Simulation summary

Calculations on La2MnRuGe2 (P4/nmm) with r2SCAN yield a magnetic moment of 0.00 μB per atom.

With r2SCAN+rVV10, we obtain for Na2WReO6 (P21/c) a magnetic moment of 0.00 μB per atom.

With r2SCAN, we obtain for cubic Lu4Ni3 (I-43d, no. 220) a magnetic moment of 0.00 μB per atom.

With r2SCAN+U+rVV10, we obtain for MgCoWCl7 (C2/m) a magnetic moment of 0.00 μB per atom.

Calculations on orthorhombic CaPdIn4 (Cmcm, no. 63) with r2SCAN yield a magnetic moment of 0.00 μB per atom.

Calculations on Li2BaGeS4 (I-42m) with HSEsol yield a magnetic moment of 0.00 μB per atom.

Calculations on orthorhombic Li3AlP2 (Ibam, no. 72) with PBE yield a magnetic moment of 0.00 μB per atom.

Calculations on monoclinic Tl3WO3F3 (Cm, no. 8) with r2SCAN+rVV10 yield a magnetic moment of 0.00 μB per atom.